Calculated properties

Ti₂CS₂ in I4/mmm (at 2 GPa) was studied in PBE+D3(BJ), where its change in volume equals -4.468 %.
Within GGA-PBEsol, Ta3Ag in Pm-3n is found to have a density of 15.52 g/cm³, a mean distance to the nearest neighbour of 2.668 Å, a lattice constant a of 5.183 Å and a mean distance from the Ag site to its 12 nearest neighbours of 2.898 Å.
Within r²SCAN+D3(BJ), calomel (dimercury dichloride) (on the lattice of HgBr) is found to have a mean distance to the nearest neighbour of 2.447 Å and a mean distance from the Cl site to its first shell of neighbours of 2.447 Å.
Within PET-OMAD-S (machine-learned potential), AgLaO₂ in R3̄m (+2% uniaxial strain along [0001]) is found to have a lowest optical phonon at the zone centre (negative if imaginary) of 72.41 cm⁻¹.